With ωB97M-V//r²SCAN+rVV10, we obtain for the reaction [CH3O3S]* + HfCp(NMe2)3 → NMe2* + [CH3O3S]Hf(C5H5)(NMe2)2 (HfCp(NMe2)3 = (cyclopentadienyl)tris(dimethylamido)hafnium) at a full inhibitor layer of methanesulfonic acid (bound by MeSO3H + OH* → CH3SO3* + H2O; 3.4 per nm²) on a-SiO₂ with an OH site density of 4.1 sites/nm² (1.45 nm² periodic slab model) (remark: not checked against measurements; an unconfirmed saddle; one patch of a glass that a learned potential made; the slab has a lower form) an apparent barrier (transition state vs. separated reactants) of 0.28 eV and an activation barrier relative to the adsorbed state of 1.13 eV.
With r²SCAN+rVV10, we obtain for the reaction HfCp(NMe2)3 → C11H22HfN3* + H* (by C-H scission; HfCp(NMe2)3 = (cyclopentadienyl)tris(dimethylamido)hafnium) at a full inhibitor layer of butylamine (bound by BuNH2 → C4H10N* + ½ H2; 2.5 per nm²) on pristine Ru(0001) (1.57 nm² periodic slab model) (remark: not checked against measurements; the inhibitors move aside, over an unknown barrier) an apparent barrier (transition state vs. separated reactants) of 0.39 eV, an activation barrier relative to the adsorbed state of 1.27 eV, an ETS(inhibited) − ETS(uninhibited), each at its best site of 3.44 eV and a reaction energy before product desorption, relative to the separated reactants of -1.09 eV.
Calculations on the reaction [C5H4N]* + Hf(NEtMe)4 → NEtMe* + [C5H4N]Hf(NEtMe)3* (Hf(NEtMe)4 = tetrakis(ethylmethylamido)hafnium) at a full inhibitor layer of pyridine (bound by pyridine → C5H4N* + ½ H2; 4.7 per nm²), less one molecule per cell, on pristine W(110) (1.48 nm² periodic slab model) with optB88-vdW//r²SCAN+rVV10 (remark: not checked against measurements; from a constrained structure, not a true saddle) yield an apparent barrier (transition state vs. separated reactants) of 1.95 eV and an activation barrier relative to the adsorbed state of 3.10 eV.
Calculations on the reaction Ru(tmm)(CO)3 → Ru(tmm)(CO)2* + CO (Ru(tmm)(CO)3 = tricarbonyl(trimethylenemethane)ruthenium) at a full inhibitor layer of benzoic acid (bound by PhCOOH + NH2* → C7H5O2* + NH3; 4.3 per nm²) on amorphous Si₃N₄ film surface with NH₂ and NH site densities of 4.3 and 4.3 nm⁻², respectively (1.16 nm² periodic slab model) with rev-vdW-DF2//r²SCAN+rVV10 (remark: not checked against measurements; from a constrained structure, not a true saddle; its edge-sharing tetrahedra may be unusually reactive; one patch of a glass that a learned potential made; the slab has a lower form) yield an apparent barrier (transition state vs. separated reactants) of 4.83 eV, an activation barrier relative to the adsorbed state of 5.28 eV and an ETS(inhibited) − ETS(uninhibited), each at its best site of 3.85 eV.
With HSE06-D3(BJ)//r²SCAN+rVV10, we obtain for the reaction O-[C3H7Cl2Si]* + HfCp(NMe2)3 → O-Hf(C5H5)(NMe2)2* + [C3H7Cl2Si]NMe2* (HfCp(NMe2)3 = (cyclopentadienyl)tris(dimethylamido)hafnium) at a full inhibitor layer of trichloro(propyl)silane (bound by Si(nPr)Cl3 + H* → SiC3H7Cl2* + HCl; 2.5 per nm²), less one molecule per cell, on a-HfO₂ with an OH site density of 6.7 sites/nm² (1.19 nm² periodic slab model) (remark: not checked against measurements; one patch of a glass that a learned potential made) an apparent barrier (transition state vs. separated reactants) of 0.96 eV and an activation barrier relative to the adsorbed state of 2.21 eV.
With r²SCAN+rVV10, we obtain for the reaction [C4H10O3P]* + Mo(cht)(CO)3 → [C4H10O3P]Mo(cht)(CO)2* + CO (Mo(cht)(CO)3 = tricarbonyl(cycloheptatriene)molybdenum) at a full inhibitor layer of butylphosphonic acid (bound by BuPO3H2 + OH* → PC4H10O3* + H2O; 5.4 per nm²), less one molecule per cell, on a-Al₂O₃ with an OH site density of 7.2 sites/nm² (1.11 nm² periodic slab model) (remark: not checked against measurements; an unconfirmed saddle; one patch of a glass that a learned potential made; the reference layer relaxed to a lower form; the slab has a lower form) an apparent barrier (transition state vs. separated reactants) of 1.43 eV and an activation barrier relative to the adsorbed state of 2.18 eV.
Calculations on the reaction Ru(dmbd)(CO)3 → Ru(dmbd)(CO)2* + CO* (Ru(dmbd)(CO)3 = tricarbonyl(2,3-dimethylbutadiene)ruthenium) at a full inhibitor layer of butylphosphonic acid (bound by BuPO3H2 → PC4H10O3* + ½ H2; 5.6 per nm²), less one molecule per cell, on bare TiN(100) surface (1.78 nm² periodic slab model) with optB88-vdW//r²SCAN+rVV10 (remark: not checked against measurements; from a constrained structure, not a true saddle) yield an apparent barrier (transition state vs. separated reactants) of 3.85 eV and an ETS(inhibited) − ETS(uninhibited), each at its best site of 4.70 eV.
With r²SCAN+rVV10, we obtain for the reaction Si2Cl6 → Si(SiCl3)Cl2* + Cl* at a full inhibitor layer of butanethiol (bound by BuSH → C4H9S* + ½ H2; 6.1 per nm²) on bare Cu(111) (1.48 nm² cell) (remark: not checked against measurements; a surface atom is drawn up, over an unknown barrier; from a constrained structure, not a true saddle; its electronic state is in doubt) an apparent barrier (transition state vs. separated reactants) of 2.22 eV, an activation barrier relative to the adsorbed state of 2.54 eV and an ETS(inhibited) − ETS(uninhibited), each at its best site of 2.23 eV.
With optB88-vdW//r²SCAN+rVV10, we obtain for the reaction Mo(MeCp)(CO)2(NO) → O* + C8H7MoNO2* (Mo(MeCp)(CO)2(NO) = dicarbonyl(methylcyclopentadienyl)(nitrosyl)molybdenum) at a full inhibitor layer of acetic acid (bound by AcOH → C2H3O* + O* + ½ H2; 3.9 per nm²), less one molecule per cell, on pristine Mo(110) (1.54 nm² periodic slab model) (remark: not checked against measurements; an unconfirmed saddle) an apparent barrier (transition state vs. separated reactants) of -3.60 eV and an ETS(inhibited) − ETS(uninhibited), each at its best site of 2.38 eV.